DFT results

transition-state theory on optB88-vdW//r²SCAN+rVV10 (no better than guessing on published processes) gives the initial uptake of MoCl5 after the inhibitor ethanol (100 Pa; a full layer wherever it stays) on adsorbate-free TiN(100) paired with non-crystalline SiO2 bearing 4.1 OH per square nanometre (precursor at 10 Pa) (remark: r2SCAN+rVV10 missed its lab check on sticking probabilities; first steps on ideal surfaces, not a film's selectivity; one patch of a glass that a learned potential made; the limits are for a further step that takes 1 s or no time; the slab has a lower form; this approach missed its lab check on selectivity; uptake on TiN(100) is rough) a lower limit of log10 of the uptake rate on TiN(100) over that on SiO2 (250 °C) of -6.5 and a upper limit of log10 of the uptake rate on TiN(100) over that on SiO2 (250 °C) of 0.0.